First-principles data

gallium arsenide [F$\bar{4}$3m], zinc on the gallium sublattice at the Ga-core 90° Shockley partial dislocation, Burgers vector 1/6⟨112⟩, line along ⟨110⟩, glide plane (111), core structure: glide set, with the double-period reconstruction, one defect per 16.0 Å of line by r2SCAN (remark: not checked against measurements; includes the potential of a charged line, which depends on the cell) → +1/-1 charge-state transition energy at the dislocation core, referenced to the bulk valence band edge 0.58 eV